DFT results

rhombohedral Sc₃Zr₅N₈ (space group R3̄m), C atom occupying a N lattice site (next to 3 Sc and 3 Zr), 1 in 16; r2SCAN; density of states within about 0.4 eV of the Fermi energy 0.248 states/eV per atom
monoclinic Ca₂C₂At (space group C2/c); r2SCAN+SOC (remark: doubtful: it includes the strain energy of another functional's geometry); E_form -0.60 eV per atom
triclinic Li₄Ge₂S₃O₃ (space group P1); SevenNet-l3i5+D3(BJ) (machine-learned potential) (remark: doubtful: it includes the strain energy of another functional's geometry); mixing energy relative to Li₂GeO₃ and Li₂GeS₃ in the Imm2 structure 117.1 meV atom⁻¹
M-type LuTaO₄, Au atom occupying a Ta lattice site, 1 in 4; N12 (remark: doubtful: it includes the strain energy of another functional's geometry); substitutional energy 12.15 eV
(110)-oriented cubic VMnAl₂ surface (space group F4̄3m), 12.4 Å film; LDA (remark: doubtful); net magnetization 0.15 μ_B/atom
tetragonal BaPtZn₃ (space group I4mm), neutral vacancy on the Zn sublattice (4-fold site), 25-atom cell, from the pure elements; LDA (remark: doubtful: it includes the strain energy of another functional's geometry); defect formation energy 1.00 eV
Ru2NiCu5 (space group P3m1), (11-20) surface, 6.4 Å film; HISS (remark: doubtful: it includes the strain energy of another functional's geometry); surface energy γ 1.94 J/m^2
(112̄0)-oriented hexagonal LaAuGe surface (space group P6̄m2), 4.4 Å film; r2SCAN+SOC (remark: doubtful: it includes the strain energy of another functional's geometry); surface energy γ 1.23 J/m^2
HfNi6Sn (space group P4/mmm), Ga substituting for Sn, 1 in 4; HSE06 (remark: doubtful: the average over energy may be far from the value at the Fermi level itself, and can even change the other way); density of states within about 0.4 eV of the Fermi energy 0.257 states/eV per atom
monoclinic ScNiAl₄ (space group P2₁/m); MACE-MPA-0 (machine-learned potential) (remark: without LO-TO splitting); highest-frequency Γ mode without LO–TO splitting 397 1/cm
orthorhombic LaYCo₂ (space group Amm2); PBEsol (remark: without LO-TO splitting); highest-frequency Γ mode without LO–TO splitting 218 1/cm
orthorhombic Mo₂Ru₃Co₃ (space group Amm2), neutral Mo-on-Co antisite (site 2 of 2), 32-atom cell, from the pure elements; PBEsol; defect formation energy 0.80 eV
monoclinic ordered Ge₀.₃₁₂₅Si₀.₆₈₇₅ (space group Cm); optB88-vdW; calculated width of the largest electronic gap close to E_F 0.707 eV; calculated energy gap between occupied and unoccupied states 0.707 eV
trigonal Cd₆SeTe₅ (space group P3m1), neutral vacancy on the Cd sublattice (site 2 of 6), 36-atom cell; PBEsol (remark: doubtful); M_tot per cell 0.432 Bohr magnetons; max. atomic spin moment m_s 0.045 Bohr magnetons
(100)-oriented tetragonal CaRuNiGa₂ surface (space group I4̄m2), 8.3 Å film; r2SCAN; average nearest-neighbor distance ⟨d_NN⟩ 2.510 angstrom; distance between the top and bottom atomic planes of the slab 6.656 angstrom; minimum interatomic distance 2.346 angstrom
Nb2Ir6Al3Si (space group I4mm); PBEsol (remark: doubtful); mixing energy relative to NbIr₃Al₂ and NbIr₃Si₂ in the P4/mmm structure -33.20 meV atom⁻¹
tetragonal Ti₆Fe₂CoIr₃ (space group I4mm); r2SCAN (remark: doubtful: the reference from which the result counts may be unsound); mixing energy relative to Ti₃FeIr₂ and Ti₃FeCo₂ in the P4/mmm structure -52.02 meV atom⁻¹
(001)-oriented orthorhombic Fe₆Pt₅Ni surface (space group Immm), 11.2 Å film; PET-OMat-S (machine-learned potential); surface energy γ 2.12 J/m^2
monoclinic ScBiSb₂S₃Te₃ (space group Pm); sX-LDA (remark: doubtful: it includes the strain energy of another functional's geometry); mixing energy relative to Bi₂Sb₂S₃Te₃ and Sc₂Sb₂S₃Te₃ in the Pm structure -6.015 meV atom⁻¹
(010)-oriented orthorhombic Rb₂PdO₂ surface (space group Immm), 6.1 Å film; HSE12s; electron affinity (EA) 0.66 eV
hexagonal NbSe₂ (space group P6₃/mmc), Br atom occupying a Se lattice site (site 2 of 2), 1 in 32; LDA (remark: doubtful: it includes the strain energy of another functional's geometry); substitutional energy -0.97 eV
tetragonal ordered In₀.₇₅Ga₀.₂₅N (space group P4̄m2), neutral vacancy on the In sublattice (site 1 of 2), 32-atom cell; r2SCAN+rVV10; M_tot per cell 3 Bohr magnetons; max. atomic spin moment m_s 0.720 Bohr magnetons
trigonal Ga₃BN₂P₂ (space group P3m1), neutral vacancy on the B sublattice, 32-atom cell, from the pure elements; r2SCAN+D4; defect formation energy 3.09 eV
TaFeB (space group P31m), O substituting for B (6-fold site), 1 in 9; PBEsol; substitutional energy 0.42 eV
(110)-oriented tetragonal MoPt₂Cu surface (space group P4/mmm), 3.9 Å film; HISS; calculated energy gap 0.00 eV
monoclinic Ga₂Si₂O₇ (space group P2₁/c), Pb atom occupying a Ga lattice site, 1 in 8; PBEsol; substitutional energy 3.38 eV
orthorhombic AuAsTe (space group Pca2₁), two-dimensional crystal, 2 layers; rVV10; electron affinity (EA) 4.47 eV
Ca2La4As3N2 (space group I4/mmm), neutral La vacancy, 33-atom cell, from the pure elements; HSE06 (remark: doubtful: it includes the strain energy of another functional's geometry); defect formation energy 1.80 eV
orthorhombic Ba₆Mg₂In (space group Fmmm); vdW-DF3-opt1; density of states within about 0.2 eV of the Fermi energy 1.019 states/eV per atom
(110)-oriented tetragonal NbIr₈ surface (space group I4/mmm), 17.4 Å film; PBEsol; surface energy γ 3.18 J/m^2
trigonal Ba₃As₂O₂Se₆ (space group P3̄m1); r2SCAN; volumetric mass density 4.662 g/cm³; average nearest-neighbor distance ⟨d_NN⟩ 2.226 angstrom; cell parameter a 7.359 angstrom; lattice constant c 8.109 angstrom; avg. NN distance (As) 1.689 angstrom
monoclinic PtGeSb (space group P2₁/c); PET-OMat-S (machine-learned potential); lowest ω_opt(Γ) (< 0 if imaginary) 57.27 1/cm